- gas-phase dissociative ionization e⁻ + GaMe3(SMe2) → GaMe2(SMe2) + CH3⁺ + 2 e⁻: B2GP-PLYP-D3(BJ)//ωB97X-D3(BJ) (remark: not checked against measurements) minimum energy thermochemically required for the reaction at 0 K 13.01 eV
- amorphous SiO$_2$ after drying, with 1.4 free OH/nm² and exposed, strained Si centers, C atom (bonded to 3 H and C) of intact adsorbed Si(nPr)(OMe)3, surface coverage 0.69 nm⁻²: r2SCAN on r2SCAN+rVV10 geometries (remark: one small patch, and a learned potential made the glass; the surface is metastable, as it has a lower form) ground-state partial charge on C from Bader analysis 0.03 e, final-state Bader charge of C, including the core-hole charge -1.10 e, Bader electron gain ΔN of the adsorbate in response to core ionization (overestimates the transferred charge) 0.07
- subsurface interstitial H under the Al-terminated γ-TiAl(110) surface, indices of the four-atom cell, 1.5 H atoms/nm², most stable site 2.15 to 4.3 Å deep: r2SCAN+rVV10 on rescaled rev-vdW-DF2 geometries (remark: the same calculation in rev-vdW-DF2 missed its lab check on pure metals; the slab may have a lower magnetic state) absorption energy of H relative to ½ H$_2$(g) (negative = exothermic) 0.22 eV, E$_{rel}$ with respect to H_ads 0.81 eV
- monoclinic ZrO$_2$ (P2$_1$/c), W on the Zr site, μ$_{tot}$(q = 0) = 2 μB, μ$_{tot}$(q = -1) = 3 μB: HSE06 acceptor level (0/1−) above E$_v$ 4.82 eV, acceptor level (0/1−) below E$_c$ 0.47 eV
- amorphous HfO$_2$ with 6.7 OH groups/nm², surface Hf atom (bonded to 6 O, and to O of the adsorbate; 3.3 Å below the adsorbate-free surface's top heavy atom) beside intact adsorbed CF3COOH, surface coverage 0.84 nm⁻²: r2SCAN ΔSCF on r2SCAN+rVV10 geometries (remark: its lab check passed, but had no case like this; one small patch, and a learned potential made the glass; at best metastable, as a reacted form is lower; a bond of the surface opens; less sure for a transition metal in a compound) Hf 4f7/2 chemical shift referenced to the substrate's own Hf 4f7/2 line 0.17 eV, initial-state component of the Hf 4f7/2 binding energy shift with respect to the substrate line 0.08 eV, final-state component of the Hf 4f7/2 CLS (referenced to the substrate line) 0.09 eV
- CH$_3$CH(CH$_3$)OH(a) → CH$_3$CH(CH$_3$)O(a) + H(a) on the Ir(111) surface with a preadsorbed fluorine density of 11.6 atoms/nm², supercell area of 1.03 nm²: optB88-vdW//rev-vdW-DF2 (remark: the same calculation in rev-vdW-DF2 missed its lab check on clean surfaces' barriers; any barrier to entering the layer is left out) transition-state energy relative to the gas-phase reactant -0.93 eV
- an adlayer of NH on Si-terminated TaSi2(10-12), 1.53 nm² cell: r2SCAN+rVV10//rev-vdW-DF2 (remark: not checked against measurements; the surface itself rearranges; lies above a mixture of thinner and denser layers in rev-vdW-DF2) average formation energy per adsorbed species at 7.9 per square nanometre, relative to NH$_3$ and H$_2$ in the gas phase -0.70 eV
- a Ge dangling bond (backed by three Ge) near the interface of GeO2 on Ge(001), 0.9 Å into the Ge from interface 1, total charge 0, reaction: Ge• + H2 → Ge-H + H: r2SCAN+rVV10 (remark: one path at one site in one model; not checked against measurements) forward activation energy 1.46 eV
- intermediate in the aqueous cleavage of the Si-O bond of Si(CH(CH3)2)(OH)2-OSiH3 (a cluster model of a low-k film or a silane's monolayer) by F⁻, 3 further explicit waters, etchant at 1 mol/L, associative path; at this point: adduct: ωB97M-V/SMD//B3LYP-D4 Wiberg bond order between the central Si and the leaving O 0.55, central Si atomic charge (IAO) 1.78 e, leaving O atom charge (IAO) -1.04 e, WBI(Si–F, new bond) 0.41
- amorphous oxide with a metal composition of In:Ga:Zn = 5:1:6, Zn atom (bonded to 4 O; 2.62 Å from the defect) at an O vacancy (charge +2; the missing O was bonded to 1 In, 1 Ga and 2 Zn; nearest metals In at 2.2 Å, Zn at 2.6 Å, Zn at 2.8 Å, Ga at 2.9 Å and Zn at 3.0 Å): HSE06 on r2SCAN geometries (remark: such values missed their lab check; a learned potential made the glass; the structure isn't a minimum in HSE06) zinc-67 quadrupolar coupling C_Q 40.4 MHz
- adsorbate-free Si(100) with buckled Si-Si dimers in a p(2×2) arrangement, C atom (bonded to 3 H and C; one of 2 alike) of intact adsorbed AlMe2(OiPr), surface coverage 0.85 nm⁻²: r2SCAN on r2SCAN+rVV10 geometries (remark: at best metastable, as a reacted form is lower) ground-state partial charge on C from Bader analysis 0.00 e, final-state Bader charge of C, including the core-hole charge -1.13 e, Bader electron gain ΔN of the adsorbate in response to core ionization (overestimates the transferred charge) 0.13
- HfO$_2$ in the polar orthorhombic phase (space group Pca2_1, No. 29) with uncompensated V_O on 1.56% of O sites, homogeneous switching, Pca2_1 → Pbcm → Pca2_1 with O crossing the cation planes, stress-free Hf$_{32}$O$_{63}$ cell: PBEsol (remark: the same calculation in r2SCAN+rVV10 missed its lab check; real films switch at far lower fields) ideal coercive field from the steepest point of the switching energy profile, forward 18.5 MV/cm, intrinsic E$_c$ from the steepest slope of the path (backward) 18.6 MV/cm